- RbScTe2 (space group P6_3/mmc), +1.6% biaxial strain in the (0001) plane: PET-OMAD-S (machine-learned potential) ΔE vs. the undeformed cell 2.954 meV per atom, average in-plane stress (tensile positive) 0.884 GPa